Calculated properties

rVV10 predicts that C4MnNS5 (C2/c, no. 15) has a minimum first-shell coordination distance d_min of Mn of 1.704 Å and a longest Mn bond length in the first coordination shell of 1.845 Å.
DFT-r2SCAN predicts that Ni2In-type MnFeGe (P6_3/mmc, no. 194) (+3% uniaxial strain along [1-100]) (remark: doubtful: the cells may differ in a second way, such as a distortion that only some of them made, so their differences needn't come from the stated change) has a minimum first-shell coordination distance d_min of Mn of 2.603 Å.